Computed values

compound & space group & theory & result \\
\hline
triclinic F8 Hg1 Na2 Zn1 & P-1, No. 2 & r2SCAN & electron mass (at 13° from [10−1]) 18 m_e \\
triclinic C12H33F12N6NaO12Si2 & P-1, No. 2 & r2SCAN+rVV10 & electron mass (along a) 2.9 m_e \\
monoclinic H3 Se1 Tl1 & P21/c, No. 14 & r2SCAN+rVV10 & electron mass (normal to the ab plane) 0.30 m_e; electron mass (along a) 1.4 m_e; electron mass (along b) 1.6 m_e \\
monazite-type yttrium phosphate & - & r2SCAN & electron mass (at 9° from the normal to the bc plane) 0.84 m_e; electron mass (at 9° from c) 3.3 m_e; electron mass (along b) 5.0 m_e \\
monoclinic sodium tetrafluoroantimonate (NaSbF4) & P21/c, No. 14 & r2SCAN+rVV10 & electron mass (at 2° from the normal to the bc plane) 3.6 m_e; electron mass (across that direction) 0.99 m_e \\
monoclinic C6H16N2O6P2Pb & C2/c, No. 15 & r2SCAN+rVV10 & electron mass (at 17° from c) 1.1 m_e; electron mass (at 17° from the normal to the bc plane) 5.1 m_e; electron mass (along b) 8.7 m_e \\
orthorhombic As2 Cs2 Na1 Tl1 & Ibam, No. 72 & r2SCAN+rVV10 & electron mass (along c) 0.33 m_e; electron mass (along a) 0.99 m_e; electron mass (along b) 4.2 m_e \\
ZnH4C4O4 & C2/c & r2SCAN & electron mass (at 23° from a) 3.3 m_e; electron mass (along b) 3.8 m_e; electron mass (along [101]) 9.1 m_e \\